HSEsol predicts that Cs2SnP2 (Ibam, No. 72) has a calculated E_gap of 2.06 eV. HSE06 predicts that Ba2HgO3 (R-3m, No. 166) has a calculated E_gap of 3.56 eV.